Simulation summary

## Al2C3N6 (R-3c)
PBEsol results
formation energy per atom: -0.5 eV atom⁻¹